Simulation summary

At the revPBE level, CrN in I4/mmm, no. 139 (-2.4% uniaxial strain along [110], other dimensions held) shows a magnetic moment of 0.00 μB/atom.